CuMgS$_2$ [P$\bar{6}$m2] by MACE-MPA-0 (machine-learned potential) (remark: without LO-TO splitting) => highest Γ-point phonon frequency 477 1/cm
HfSiC$_2$ [P6$_3$mc] by PET-OMAD-S (machine-learned potential) => elastic constant C$_{44}$ 28.70 GPa, Poisson's ratio (Hill) 0.347, aggregate compressional wave velocity V$_P$ 5.722 km/s, shear sound speed (polycrystalline) 2.769 km/s, Debye temperature from elastic wave velocities 393.4 K
Zn2SnSe2Te [Imm2] by DFT (PBEsol) => volume 22.3 Å³ per atom
Ni2Cu5 [C2/m] by PW91 => density of states within about 0.2 eV of the Fermi energy 0.584 states/eV per atom
Ge$_2$SSe$_3$ [C2], +1% biaxial strain parallel to (100) by revPBE => volume 30.7 Å³ per atom
Hf$_3$Zr$_2$O$_{10}$ [I4/mmm], +3% biaxial strain parallel to (001) by r2SCAN meta-GGA => calculated band-gap energy 3.50 eV
LaPtNiSi$_2$ [I4mm] by DFT-LDA => density of states within about 0.2 eV of the Fermi energy 0.432 states/eV per atom
InGa$_4$AsSb$_4$ [R3m] by DFT (PBEsol) => ΔE$_f$ -0.11 eV per atom
purple plague (AuAl2) [Fm-3m] by DFT (PBEsol) => density of states within about 0.2 eV of the Fermi energy 0.300 states/eV per atom, Fermi velocity averaged over the Fermi surface 11.05 10⁵ m/s
SrZrPt$_2$Bi$_2$ [R3m] by RPBE => density of states within about 0.2 eV of the Fermi energy 0.124 states/eV per atom
aluminium antimonide [F$\bar{4}$3m], +1.5% biaxial strain parallel to (110) by HSE06@PBE => calculated band-gap energy 1.54 eV; vs expt.: unstrained AlSb (F-43m): band gap = 1.6 eV (300 K)
CuSbF$_4$ [Cmmm], under an applied pressure of 4 GPa by PET-MAD-S 1.6 (machine-learned potential) => volume 14.1 Å³ per atom